Task: estimate the r2SCAN meta-GGA result for Sc4HfN4 (R-3m) (face: (1 0 10)).
Answer: (1 0 10) surface energy (lowest-energy termination) 1.41 J/m² and work function Φ of the (1 0 10) surface (lowest-energy termination) 2.36 eV